Within DFT (PBEsol), Cu3InSnBi in #146 is found to have a calculated band gap of 0.00 eV.
Within DFT (PBEsol), B2 NiTi (at 16 GPa) is found to have a calculated band gap of 0.00 eV. Experiment gives NiTi (austenite, Pm-3m) at ambient pressure a band gap of 0 eV (metallic, no gap).
IrWO4 in #109 was studied in M11-L, where its calculated band gap equals 0.00 eV.
C4H3F2N in #61 (at 3 GPa) was studied in vdW-DF3-opt1, where its calculated band gap equals 2.96 eV.
Within N12-SX, Hf2TiS5Se in P3m1 (on the lattice of Hf2SnS5Se) is found to have a calculated band gap of 0.90 eV.
Y2SnTe4 in #8 was studied in hybrid DFT (HSE06), where its calculated band gap equals 1.12 eV.
LaCoSb in I41md was studied in hybrid DFT (HSE06) (remark: doubtful: it relaxed to a cell whose proportions differ from the given one's by over 8%), where its calculated band gap equals 0.00 eV.
C32H16O6 in #14 was studied in M06-SX, where its calculated band gap equals 1.79 eV.
Within mBEEF, Hf4Si2GeZn in P-6m2 is found to have a calculated band gap of 0.00 eV.
RaSr2Hg6As6 in #162 (on the lattice of RaSr2Cd6As6) was studied in SCAN, where its calculated band gap equals 0.00 eV.
Within DFT (r2SCAN), BaSnZrTiO6 in #99 is found to have a calculated band gap of 1.48 eV.
Li3SbS3 in #148 was studied in hybrid DFT (HSE06), where its calculated band gap equals 2.72 eV.
Within hybrid DFT (HSE06), Pd6AuAl2 in #69 is found to have a calculated band gap of 0.00 eV.
Within rVV10, TiSHCl in R3m (+0.8% biaxial strain in the (0001) plane) is found to have a calculated band gap of 1.17 eV.
Within PBE0, TiZr2S5Se in Cm (-0.75% biaxial strain in the (001) plane) is found to have a calculated band gap of 1.79 eV.
PbZn3SSe3 in #25 was studied in MN12-SX, where its calculated band gap equals 1.32 eV.
Within DFT (PBEsol), RuIrCo in #156 is found to have a calculated band gap of 0.00 eV.
Within DFT (LDA), Li2Si3O7 in #57 is found to have a calculated band gap of 5.34 eV.
Within PBEsol0, C3H3IO2 in #64 (at 0.5 GPa) is found to have a calculated band gap of 4.28 eV.
RuO4 in #15 (+2% biaxial strain in the (001) plane, other dimensions held) was studied in HSE06+D3, where its calculated band gap equals 3.94 eV.
Within DFT (r2SCAN), Ca4Hf3O10 in #139 (on the lattice of Sr4Hf3O10) (remark: doubtful: two programs disagree under PBEsol) is found to have a calculated band gap of 4.19 eV.
ordered Si0.5Ge0.5 in #58 was studied in r²SCANh, where its calculated band gap equals 1.14 eV. Measurements on Si0.5Ge0.5 (alloy, amorphous) find an optical gap of 1.45 eV (film, hydrogenated a-Si,Ge:H, about 50 at.% Ge, glow discharge, Tauc plot).
Sr4Ca2SnGeSe8 in C2/m (+2.4% shear strain between [001] and [010]) was studied in DFT (r2SCAN), where its calculated band gap equals 1.92 eV.
SrLaNaSTe2 in #63 was studied in BLYP, where its calculated band gap equals 1.25 eV.